Computed values

Q: What does transition-state theory on HSE06-D3(BJ)//r2SCAN+rVV10 with a ωB97M-V cluster correction give for the etch step (*O)2(*S)SiF + H(g) → (*O)2SiHF + *S• (H• breaking the Si-S back bond, from the Si side; S in place of one of the site's O neighbours) on hydroxylated (101) face of α-cristobalite (SiO2) bearing 4.9 Q³ silanols per nm² (A_cell = 1.63 nm²) (remark: r2SCAN+rVV10 missed its lab check on barriers; a lower path may exist; semilocal DFT tends to lower or remove radicals' barriers)?
A: The log10 of the rate of passage through the TS in s⁻¹ per free site from the gas-phase reactant at 1 Torr and 25 °C is -6.0, the log10 of the rate of passage through the TS in s⁻¹ per free site from the gas-phase reactant at 1 Torr and 250 °C is -1.4 and the log10 of the rate of passage through the TS in s⁻¹ per free site from the gas-phase reactant at 1 Torr and 600 °C is 1.0.

Q: What does DD-r2SCAN give for a pair made of a N vacancy and B substituting for Ga (V_N–B_Ga) in gallium(III) nitride (GaN) (total magnetic moment 0 μB for q = +3 and 1 μB for q = +2) (remark: one charge is never the lowest (negative U); such values missed their lab check)?
A: The 0 K emission peak width (FWHM) for capture of a CBM electron by the +3 charge state is 0.41 eV.

Q: What does r2SCAN+rVV10//rev-vdW-DF2 give for SiH2SiH2(ads) → 2 SiH2(ads) on Ti5Si3(0001) with Si/Ti termination (remark: the same calculation in rev-vdW-DF2 missed its lab check; run without spin, with rev-vdW-DF2's change with spin added; the program warned about an electronic state)?
A: The activation energy from the adsorbed reactant is 0.90 eV.

Q: What does r2SCAN on HSE06 geometries give for a pair made of N substituting for O and Ge substituting for Al (N_O–Ge_Al) in alpha-aluminium oxide (R-3c) (charge +1, spin 1/2, about C1 symmetry, nucleus: Al with 5 O at 1.82 to 1.98 Å and 1 N at 2.05 Å, 2.05 Å from the atom with the most spin) (remark: the sign means little, as η is near 1)?
A: The ²⁷Al quadrupolar coupling constant is -3.66 MHz.

Task: estimate the HSE06 on r2SCAN geometries result for an O atom (of a hydroxyl; neighbours Ga at 1.93 Å (which has 4 O), Zn at 1.95 Å (4 O); H at 0.981 Å; 0.98 Å from the defect) at an O vacancy holding two H (charge +2; as one H on metal and a hydroxyl; the missing O was bonded to 2 Ga and 1 Zn; nearest metals Ga at 1.9 Å, Ga at 2.2 Å, Zn at 2.6 Å, Ga at 3.0 Å and Ga at 3.6 Å) in amorphous In-Ga-Zn oxide (In:Ga:Zn = 1:4:1) (remark: such values missed their lab check; a learned potential made the glass; the sign means little, as η is near 1).
Answer: C_Q(¹⁷O) 5.75 MHz and quadrupolar asymmetry 0.93

Task: estimate the ωB97X-D3(BJ) result for the product complex of the gas-phase protolysis TaH2(NH2)Cp2 + NH3 → TaH(NH2)2Cp2 + H2 (spin singlet).
Answer: relative entropy at 298 K and 1 bar (vs. separated reactants) -122.9 J/(mol K) and net charge of the first reactant fragment from Hirshfeld population analysis 0.23 e

Task: estimate the r2SCAN+rVV10 result for Ge(111)-Cl surface with 6.4 nm⁻² of additional adsorbed Cl on top of one Cl per top Ge atom (1.25 nm² slab cell) (remark: a rebuilt layer, which a real surface needn't reach; from a provisional projection).
Answer: arithmetic mean of the Cl-Ge ICOHP over added Cl atoms bonded to 1 Ge -6.50 eV and avg. Cl-Ge bond order from ICOBI, added Cl on 1 Ge 0.90

Task: estimate the r2SCAN on r2SCAN+rVV10 geometries result for a surface O atom (bonded to Ga and In, and to Zr of the adsorbate; 0.4 Å below the adsorbate-free surface's top heavy atom) beside reacted Zr(NEtMe)4 (turned into C12H33N4Zr (with H from the slab, on Ga and O)) on amorphous InGaZnO4 with 6.9 OH per nm² (coverage 0.43 per nm²) (remark: one small patch, and a learned potential made the glass; the surface is metastable, as it has a lower form; other products may be lower).
Answer: ground-state Bader charge of O -1.28 e and atoms-in-molecules (AIM) charge on O with the core vacancy present and its charge counted -0.80 e

Task: estimate the PBE0-D3(BJ)//ωB97X-D3(BJ) result for gaseous CoH(iPr-amd) (name: (N,N'-diisopropylacetamidinato)hydridocobalt) (remark: not checked against measurements; not a one-electron transition, so may not be a spectrum's first strong band).
Answer: vertical IE 7.29 eV

Task: estimate the r2SCAN result for an O atom (bonded to 1 Si at 1.64 Å and 2 Hf at 2.08 to 2.20 Å; bonded to the added Si; 4.3 Å into the amorphous HfO2 from the electrode's outer plane) at Si on Hf's site (3.0 Å into the amorphous HfO2 from the electrode's outer plane) in a stack of sandwich of non-crystalline HfO2 between TaN(001) slabs (oxygen content raised by 4.8 atoms per nm²) (remark: one small model of the interface; the stack has a lower, rebuilt form; includes a wider rearrangement of the stack).
Answer: ground-state Bader charge of O -1.53 e and electron gain on the core-hole atom in bands within about 1 eV of the Fermi level 0.00

Q: What does r2SCAN give for a pair made of H at an interstitial site and Si substituting for As (H_i–Si_As) in c-boron arsenide (charge 0, Cs symmetry, local vibrational mode: the 9th highest of 9, in a phonon gap)?
A: The fraction of the mode's kinetic energy localized on the defect's Si atom is 0.45, the normalized kinetic energy distribution (KED) weight of the As atom contributing most to the mode out of 3 nearby is 0.09, the modal KE fraction (nearby As, 2nd highest value of 3) is 0.08, the greater of the fractional contributions to the mode kinetic energy from the 2 B neighbours 1.98 Å away from the Si of the defect is 0.05, the fraction of the mode's kinetic energy localized on the defect's H atom is 0.04 and the lesser of the fractional contributions to the mode kinetic energy from the 2 B neighbours 1.98 Å away from the Si of the defect is 0.04.

Task: estimate the r2SCAN result for a 2Si+1Al-backed N dangling-bond trap near Si3N4 on polar-face Al0.25Ga0.75N (1.2 Å into the amorphous Si3N4 from interface 1, the metal face, (0001), of Al0.25Ga0.75N against Si3N4, total charge 0, reaction: N-H → bare N + H on a nearby anion) (remark: one path at one site in one model; only H's modes are counted; not checked against measurements).
Answer: vibrational zero-point term in the forward activation barrier for ¹H -0.150 eV, zero-point energy contribution to the forward reaction barrier for deuterium -0.106 eV, ZPE(transition state) − ZPE(final state) for hydrogen -0.156 eV, zero-point shift of the backward barrier, ²H -0.111 eV, ZPE correction to ΔE_rxn with ordinary hydrogen (protium) 0.007 eV and ΔZPE of reaction for D 0.005 eV